r2SCAN run on 4H-Ge, [0001], [11-20] shear strain component = +4.5% finished: energy relative to the unstrained cell = 6.765 meV/atom, shear stress = 2.100 GPa